Y6InAgZn4 (space group I4/mmm) | DFT-LDA (remark: doubtful: it includes the strain energy of another functional's geometry) | ΔE$_{mix}$ vs. P4/mmm Y$_{3}$AgZn$_{2}$ and P4/mmm Y$_{3}$InZn$_{2}$ 11.22 meV atom⁻¹